Calculations on a full inhibitor layer of diethyl sulfide (bound by Et2S → C2H5S* + C2H5*) on pristine (100) surface of TiN (supercell area 1.78 nm², surface density 2.2 molecules per nm²) with r2SCAN+rVV10 yield an average sulfur–titanium distance for the bonds that attach the adsorbate to the surface of 2.55 Å, a mean net Bader charge of the largest adsorbed fragment per molecule of -0.54 e and a difference in cell dipole moment, inhibited minus uninhibited surface (positive if its positive end points outward) of -1.16 e Å.